gas-phase dissociation C6H5Br → C6H4Br (SMILES Brc1[c]cccc1) + H, parent molecule: bromobenzene by CCSD(T)//ωB97X-D3(BJ) (remark: not checked against measurements) → bond dissociation energy at 0 K 4.86 eV
the gas-phase dissociation Mo(O)Me → MoMe + O by PBE0-D3(BJ)//ωB97X-D3(BJ) (remark: not checked against measurements) → bond dissociation energy at 0 K 5.80 eV